α-cristobalite SiO2(101) with 4.9 single silanols per nm², reaction O-B(OEt)2* + H2O → O-B(OH)(OEt)* + EtOH (co-reactant's ligand exchange; following O-H* + B(OEt)3 → O-B(OEt)2* + EtOH; the grafted B is bonded to one O of the surface), 1.63 nm² cell; HSE06-D3(BJ)//r²SCAN+rVV10 with a CCSD(T) cluster correction (remark: not checked against measurements); ΔE_ads of the pre-reaction complex (negative when bound) -0.71 eV; reaction energy after byproduct desorption, relative to the separated reactants 0.33 eV; reaction energy from isolated reactants to adsorbed products (before desorption) -0.54 eV; gaseous product desorption energy 0.86 eV